Simulation summary

| Compound | Space group | Method | Θ_D (elastic) [K] |
|---|---|---|---|
| NaAlS2 | P-3m1 | PBEsol+D3(BJ) | 521.0 |
| Ca3PClBr2 | P4/mmm | PBEsol | 325.7 |
| ordered Cd0.8Hg0.2S0.8Te0.2 | Imm2 | PBEsol | 189.2 |
| Ba2Pd3P3 | Immm | PBEsol | 302.6 |